Simulation summary

According to DFT (r2SCAN), an O atom (bonded to 1 In, 1 Ga and 2 Zn; 3.02 Å from the defect) at interstitial H (charge +1; as a hydroxyl; nearest metals Zn at 2.5 Å, Zn at 2.5 Å, In at 2.7 Å, Ga at 3.0 Å and Ga at 3.0 Å) in amorphous InGaZnO4 generated with a cooling rate of 270 K/ps (remark: such values missed their lab check; a learned potential made the glass) has a ¹⁷O quadrupolar coupling constant C_Q of 2.60 MHz and a quadrupole asymmetry parameter η of 0.32.